Within RPBE on rescaled rev-vdW-DF2 geometries, Mg in place of one Sc atom 2.6 Å below the Sc-terminated ScSi(010) surface (axes c < a < b) (remark: the same calculation in rev-vdW-DF2 missed its lab check on pure metals; run without spin, though it may be magnetic; reference state: run without spin, though it may be magnetic) is found to have a solute segregation energy (zero at the corresponding site 4.8 Å deep, negative where this site is more stable) of 0.00 eV. Sb on Ti's site at the top of the slip by 1/3[-12-10] on (10-10) in Ti (P63/mmc) was studied in DFT (r2SCAN) (remark: not checked against measurements; this method probably overstates the magnetism), where its E_seg at the site nearest the fault plane, negative for binding equals -0.003 eV and its ΔE_seg (most favorable site near the fault, negative = segregation favored) equals -0.394 eV. Cu in place of one Al atom 2.9 Å below the Al-terminated NiAl(100) surface was studied in rev-vdW-DF2 (remark: this method missed its lab check on pure metals), where its solute segregation energy (zero at the corresponding site 5.7 Å deep, negative where this site is more stable) equals -0.21 eV.